First-principles data

Q: What does DFT-PBEsol give for a neutral Cl vacancy in a sheet of AlOCl (24-atom cell) (remark: doubtful)?
A: The ionization potential (IP) is 5.67 eV.

Task: estimate the DFT (LDA) result for the AlRu3Sc2 (100) surface [Cmmm] (film 10.8 angstroms in thickness) (remark: doubtful: it includes the strain energy of another functional's geometry).
Answer: surface energy σ 2.38 J m⁻²